First-principles data

Within LAK, an arsenic-for-antimony substitution (AsSb) (site 1 of 2) in Ca8Sb5Te (space group I-4, no. 82) (on 1 of 10 sublattice sites) (remark: doubtful: it includes the strain energy of another functional's geometry) is found to have a substitutional energy of -0.3 eV.

Within HSE06, a neutral vacancy on the zirconium sublattice (VZr) (site 1 of 3) in Zr3Ta2Ti3Si8 (space group Pm, no. 6) (32-site supercell) is found to have a near-Fermi-level density of states (DOS, window half-width ≈ 0.4 eV) of 0.325 states/eV per atom.

MoTlOCl4 (space group C2, no. 5) was studied in PBEsol+DMFT, where its largest paramagnetic-state d-shell local moment at long times equals 0.897 μB and its largest instantaneous d-shell magnetic moment equals 1.716 μB.

Within HSE06, YCuO3 (space group Pnma, no. 62) is found to have a volume per atom of 11 Å³ per atom.